r²SCAN run on monoclinic Y6PtP2S3 in C2/m finished: Fermi-level DOS including spin-orbit effects = 0.50 per eV per atom, cohesive energy per atom with spin-orbit coupling (SOC) = 5.75 eV per atom
r²SCAN run on orthorhombic LiNiPa2S5 in Cmc2_1 finished: Fermi-level DOS including spin-orbit effects = 0.61 per eV per atom
r2SCAN+rVV10 run on La4SbS3 in Pmmm finished: Fermi-level DOS including spin-orbit effects = 0.52 per eV per atom
r²SCAN run on Ta3Nb2Au in P4/mmm finished: Fermi-level DOS including spin-orbit effects = 0.82 per eV per atom
r²SCAN run on orthorhombic Ta5Ru6Sb in Immm finished: Fermi-level DOS including spin-orbit effects = 0.61 per eV per atom
r2SCAN+rVV10 run on rhombohedral La6TeBr8 in R-3 finished: Fermi-level DOS including spin-orbit effects = 0.49 per eV per atom
r2SCAN+U run on triclinic SnV5(PO4)6 in P1 finished: Fermi-level DOS including spin-orbit effects = 0.23 per eV per atom
r²SCAN run on tetragonal TaNb4Zn in P4/mmm finished: Fermi-level DOS including spin-orbit effects = 0.94 per eV per atom, cohesive energy per atom with spin-orbit coupling (SOC) = 5.76 eV per atom
r²SCAN run on orthorhombic Ca2Pd4Sn3 in Cmce finished: Fermi-level DOS including spin-orbit effects = 0.39 per eV per atom
r²SCAN run on orthorhombic ScTiCo2Sb2 in Pmn2_1 finished: Fermi-level DOS including spin-orbit effects = 1.00 per eV per atom
r²SCAN run on monoclinic Na2Au3Si2 in C2/m finished: Fermi-level DOS including spin-orbit effects = 0.18 per eV per atom
r²SCAN run on orthorhombic RuRhPt in Pmmn finished: Fermi-level DOS including spin-orbit effects = 1.18 per eV per atom, cohesive energy per atom with spin-orbit coupling (SOC) = 5.51 eV per atom
r²SCAN run on orthorhombic Mg8NiSn2 in Immm finished: Fermi-level DOS including spin-orbit effects = 0.31 per eV per atom
r2SCAN+rVV10 run on monoclinic Tl5AsSe in P2_1/m finished: Fermi-level DOS including spin-orbit effects = 0.21 per eV per atom
r2SCAN+rVV10 run on trigonal ordered Rb0.5K0.5AgPo in P-3m1 finished: Fermi-level DOS including spin-orbit effects = 0.001 per eV per atom
r2SCAN+rVV10 run on rhombohedral GeSb2Se4 in R3m finished: Fermi-level DOS including spin-orbit effects = 0.002 per eV per atom
r²SCAN run on tetragonal Pr5Rh4Sn10 in P4/mbm finished: Fermi-level DOS including spin-orbit effects = 0.47 per eV per atom
r²SCAN run on hexagonal ScRhAu in P6_3/mmc finished: Fermi-level DOS including spin-orbit effects = 0.51 per eV per atom
r²SCAN run on Ni15Al4Sb in P4/mmm finished: Fermi-level DOS including spin-orbit effects = 0.53 per eV per atom
r2SCAN+rVV10 run on monoclinic La4SI5 in C2/m finished: Fermi-level DOS including spin-orbit effects = 0.29 per eV per atom
r²SCAN run on rhombohedral Sc4AgAuGa2 in R-3m finished: Fermi-level DOS including spin-orbit effects = 0.54 per eV per atom
r²SCAN run on BaPtGa3 in Cmcm finished: Fermi-level DOS including spin-orbit effects = 0.35 per eV per atom
r²SCAN run on rhombohedral Mg4ZnSn in R-3m finished: Fermi-level DOS including spin-orbit effects = 0.38 per eV per atom
r²SCAN run on orthorhombic Mg5Pd6Sb in Cmmm finished: Fermi-level DOS including spin-orbit effects = 0.37 per eV per atom
r²SCAN run on hexagonal Ti6CoSn2 in P-62m finished: Fermi-level DOS including spin-orbit effects = 0.51 per eV per atom
r²SCAN run on ScHf2Zn9 in R-3m finished: Fermi-level DOS including spin-orbit effects = 0.47 per eV per atom, cohesive energy per atom with spin-orbit coupling (SOC) = 2.72 eV per atom
r²SCAN run on monoclinic Y3Pt4Ge13 in Cc finished: Fermi-level DOS including spin-orbit effects = 0.24 per eV per atom
r²SCAN run on hexagonal YNi2Sb in P6_3/mmc finished: Fermi-level DOS including spin-orbit effects = 0.48 per eV per atom
r²SCAN run on monoclinic Ba5SrAu5 in C2/m finished: Fermi-level DOS including spin-orbit effects = 0.60 per eV per atom
r²SCAN run on Ni2PtAl3 in P4/mmm finished: Fermi-level DOS including spin-orbit effects = 0.36 per eV per atom, cohesive energy per atom with spin-orbit coupling (SOC) = 4.94 eV per atom
r²SCAN run on half-Heusler NbCoSb finished: Fermi-level DOS including spin-orbit effects = 1.15 per eV per atom
r²SCAN run on Y4Ta2Sn3C3 in C2/c finished: Fermi-level DOS including spin-orbit effects = 0.34 per eV per atom